Simulation summary

Sn₉Te₁₀ (#123) was studied in r²SCAN+rVV10, where its heat of formation equals -0.23 eV/atom.